Simulation summary

| formula | symmetry | method | remark | E_mix (ref. Ru₂CuAl₃ and Co₂CuAl₃, both P4/mmm) [meV/atom] |
|---|---|---|---|---|
| Al6 Co3 Cu2 Ru1 | I4mm | mBEEF | doubtful: it includes the strain energy of another functional's geometry | 3.732 |